Computed values

When LiMg$_{2}$B$_{4}$ (R$\bar{3}$m) (spin-orbit: if heavy) is calculated with r2SCAN with the coupling to phonons, the electronic heat capacity coefficient calculated with r2SCAN, after any correction for spin-orbit interaction is 7.99 mJ/(mol K²).
We ran r2SCAN with the coupling to phonons on Al$_{2}$B$_{5}$ (C2/m) (spin-orbit: if heavy) and found that its electronic heat capacity coefficient calculated with r2SCAN, after any correction for spin-orbit interaction is 3.37 mJ/(mol K²).